- Mg5Al6O14 (space group No. 51): GGA-PBEsol shear modulus of elasticity 111 GPa, tensile modulus 274 GPa
- Rh2Te5 (space group P-1): r2SCAN+rVV10 shear modulus of elasticity 48 GPa, tensile modulus 118 GPa
- HgW2Se4 (space group No. 164): r2SCAN+rVV10 shear modulus of elasticity 26 GPa, tensile modulus 66 GPa
- Ti4Ge2N7 (space group No. 166): r2SCAN+rVV10 shear modulus of elasticity 107 GPa, tensile modulus 259 GPa
- CoAl4Ge (space group I4/mcm): GGA-PBEsol shear modulus of elasticity 50 GPa, tensile modulus 129 GPa
- MgScTi6N8 (space group No. 225): r²SCAN shear modulus of elasticity 202 GPa, tensile modulus 484 GPa
- TiVC2 (space group No. 141): GGA-PBEsol shear modulus of elasticity 217 GPa, tensile modulus 525 GPa
- In3Se4 (space group No. 166): r2SCAN+rVV10 shear modulus of elasticity 20 GPa, tensile modulus 51 GPa
- ZrB (space group No. 166): r²SCAN shear modulus of elasticity 92 GPa, tensile modulus 231 GPa
- Li2O2 (space group No. 12): r²SCAN shear modulus of elasticity 38 GPa, tensile modulus 97 GPa
- Sc2Hf5N8 (space group I4/mmm): r²SCAN shear modulus of elasticity 176 GPa, tensile modulus 421 GPa
- ilmenite-type LiTaO3: r²SCAN shear modulus of elasticity 40 GPa, tensile modulus 105 GPa; vs expt.: LiTaO3 (R3c): Young's modulus = 200 GPa (approximate value); LiTaO3 (trigonal, R3c): shear modulus = 92.02 GPa (298 K, Hill average of measured adiabatic single-crystal elastic constants)